Calculated properties

We ran r2SCAN+D4+SOC on a (10-10)-oriented surface of YbAuSb (ytterbium gold antimonide) (space group P6_3mc) (film 12.1 angstroms in thickness) (remark: doubtful: it includes the strain energy of another functional's geometry) and found that its surface energy is 1.07 J/m².
When a two-dimensional structure of USeO5 (space group P2_1/m) (2L) is calculated with r2SCAN+D3(BJ)-ATM, the cleavage energy is 0.38 J/m².
When the (11-20) surface of GaAlSe3 (space group R3c) (12.9 Å film) is calculated with TASK (remark: doubtful: the cells may differ in a second way, such as a distortion that only some of them made, so their differences needn't come from the stated change), the ionization potential is 6.52 eV.
When yttrium substituting for lanthanum in LaMnNP (space group P4/nmm) (on 1 of 8 sublattice sites) is calculated with PBEsol, the density of states within about 0.4 eV of the Fermi level is 0.435 states/eV per atom, the spin polarisation near the Fermi level is -14.65 %, the net spin moment of the cell is 11.75 μB and the largest spin moment on one atom is 1.489 μB.